Calculated properties

the aqueous half-reaction [CoCl3(H2O)3] + e⁻ ⇌ [CoCl3(H2O)3]⁻ was studied in ωB97M-V/SMD//B3LYP-D4 with no outer waters and a literature proton hydration energy (remark: this method missed its lab check; the method's mean absolute error on like measurements is 0.49 V), where its standard reduction potential on the SHE scale equals 1.97 V. Within transition-state theory on r²SCAN+rVV10, the reaction O-H* + HfCl4 → O-HfCl3* + HCl (first ligand exchange) on α-cristobalite SiO2(101) with 2.4 OSiMe3 and 2.4 OH per nm² (1.63 nm² cell) (remark: this method missed its lab check on barriers; the products lie above the transition state) is found to have a decadic logarithm of the rate per available site in 1/s, from the gas phase over the barrier, at 1 Torr and 200 °C of 3.8, a decadic logarithm of the rate per available site in 1/s, from the gas phase over the barrier, at 1 Torr and 300 °C of 3.2, a decadic logarithm of the rate per available site in 1/s, from the gas phase over the barrier, at 1 Torr and 400 °C of 2.8, a log10 of the surface reaction rate constant in s⁻¹, starting from the adsorbed state, at 100 °C of 5.3, a log10 of the surface reaction rate constant in s⁻¹, starting from the adsorbed state, at 200 °C of 6.9 and a log10 of the surface reaction rate constant in s⁻¹, starting from the adsorbed state, at 300 °C of 7.9. gaseous BH2(SMe)⁺ (doublet, cation of: (methanethiolato)borane) was studied in ωB97X-D3(BJ), where its central atom–ligand distance d(B–H) equals 1.188 Å, its d(B–S) equals 1.857 Å, its H-B-H bond angle equals 127 deg and its angle between the B–H and B–S bonds equals 116 deg. the gas-phase reaction [ZnCl(OtBu)]2 → 2 ZnCl(OtBu) was studied in a collision-limit estimate on ωB97M(2)//PBE0-D3(BJ) (remark: not checked against measurements), where its log10 of the upper limit to the high-pressure-limit rate constant (s⁻¹) at 200 °C equals -2.8, its log10 of the upper limit to the high-pressure-limit rate constant (s⁻¹) at 300 °C equals 1.1 and its log10 of the upper limit to the high-pressure-limit rate constant (s⁻¹) at 400 °C equals 3.8. A Cu_i center in monoclinic hafnium oxide (net spin 1 μB at charge 0 and 0 μB at charge -1) was studied in r²SCAN (remark: one charge is never the lowest (negative U); the host also self-traps holes; such values missed their lab check), where its emission FWHM at 0 K for hole capture in charge state -1 equals 0.49 eV. Within r²SCAN-D4//ωB97X-D3(BJ), the gas-phase DEA reaction NBr2 + e⁻ → NBr + Br⁻ (remark: not checked against measurements) is found to have a thermochemical onset at 0 K of -1.69 eV. Within r²SCAN+rVV10//rev-vdW-DF2, H adatom layer on the (211) face of rhodium (1.07 nm² cell) (remark: lies above a mixture of thinner and denser layers in rev-vdW-DF2; the slab's lower magnetic state isn't used) is found to have an average formation energy per adsorbate at a coverage of 15.0 nm⁻², relative to gas-phase H2 of -0.58 eV. The reaction Hf(OtBu)4 → C16H35HfO4* + H* (by C-H scission; Hf(OtBu)4 = tetrakis(tert-butoxo)hafnium) at a full inhibitor layer of (dimethylamino)trimethylsilane (bound by SiMe3(NMe2) → SiC5H14N* + ½ H2; 2.0 per nm²), less one molecule per cell, on bare tungsten(110) (1.48 nm² cell, gas at 10 Pa) was studied in transition-state theory on optB88-vdW//r²SCAN+rVV10 (remark: not checked against measurements; assumes that the H is carried off; with estimated vibrations), where its base-10 logarithm of the per-site net rate in s⁻¹ at 150 °C, assuming no competing reactions equals 3.5, its base-10 logarithm of the per-site net rate in s⁻¹ at 250 °C, assuming no competing reactions equals 2.6 and its base-10 logarithm of the per-site net rate in s⁻¹ at 350 °C, assuming no competing reactions equals 1.0.